First-principles data

OH-terminated amorphous SiO2 (4.1 OH nm⁻²), surface O atom (bonded to H and Si, and to Zr of the adsorbate; donating an H bond to O; 1.3 Å below the adsorbate-free surface's top heavy atom; one of 2 alike) beside intact adsorbed ZrCl4, θ = 0.69 nm⁻²; HSE06 ΔSCF on r2SCAN+rVV10 geometries (remark: its lab check passed, but had no case like this; one small patch, and a learned potential made the glass; the surface is metastable, as it has a lower form); O 1s core ionization energy (relative to the vacuum level of the surface with no adsorbate, calibrated using one experimental peak): 538.98 eV; O 1s binding energy shift relative to the substrate peak: 0.81 eV